DFT results

With r2SCAN+U+rVV10, we obtain for MoOBr3 (P42nm) a shear modulus of 12 GPa and a Young's modulus of 30 GPa.
Calculations on the (010) facet of PdS2O7 (Cmcm) with r2SCAN+rVV10 yield a surface energy of 0.19 J/m2.
Calculations on NiCs2O3 (Cmcm) with r2SCAN yield a bulk modulus of 48 GPa.
With r2SCAN+rVV10, we obtain for MgSc2GeP4 (Pm) a density of 3.19 g/cm³, an energy above competing phases of 64 meV/atom, a cohesive energy of 4.55 eV/atom and a states at Fermi level of 0.09 per eV per atom.
Calculations on CuFe2Ge (P-3m1) with r2SCAN yield a density of 8.14 g/cm³, an energy above competing phases of 21 meV/atom, a cohesive energy of 4.31 eV/atom and a states at Fermi level of 0.38 per eV per atom.
Calculations on V3Mn2O8 (P63) with r2SCAN+U yield a largest atomic moment of 4.11 μB, a magnetisation of 1.05 T and a lead of parallel spins over the best other order of 2 meV per magnetic atom.
With RPBE against the same mixture relaxed again, we obtain for Cu6Mn5Ti13O4 (R-3m) (compare: mixture) an energy in RPBE above the mixture of its competing phases of 0.0 meV per atom.
With r2SCAN, we obtain for ScPt2LiO6 (Cmmm) a volume of 10.9 Å³/atom.